Simulation summary

r²SCAN+rVV10 predicts that an isolated slab with 8 metal-atom layers built from bulk ferroelectric Pca21 ZrO₂ in the (011) orientation (c-axis polarization, substitution of 2 F for one O on both sides of the slab (3 per side, cell area 38 Å²)) (remark: not checked against measurements) has a change from the bulk in the spacing between cation layers 7 and 8 (counted from the polarization's positive face) of -4.7 %.

r²SCAN+rVV10 gives an isolated slab with 8 metal-atom layers built from bulk ferroelectric Pca21 Hf₀.₅Zr₀.₅O₂ in the (011) orientation (P ∥ c, alternating Hf/Zr planes, 3 O_ads (peroxo) per face per 37 Å²) (remark: not checked against measurements) a change from the bulk in the spacing between cation layers 7 and 8 (counted from the polarization's positive face) of -7.4 %.